KCaBiI$_{6}$ (11$\bar{2}$0) surface in P312, #149, 7.9 Å thick film
functional: r2SCAN
ionization energy: 6.57 eV

SnI$_{2}$O$_{6}$F$_{2}$, Cl$_{\mathrm{O}}$ (site 1 of 3) in a sheet, site fraction 1/18
functional: HSE06
remark: doubtful
ionization energy: 6.87 eV